DFT results

| Crystal | Symmetry | Functional | Remark | Alloy formation enthalpy from the P4/mbm parent compounds Nb₃Si₂ and Ta₃Si₂ [meV atom⁻¹] |
|---|---|---|---|---|
| Ta2NbSi2 | P4/mbm | WC | doubtful: it includes the strain energy of another functional's geometry | 15.98 |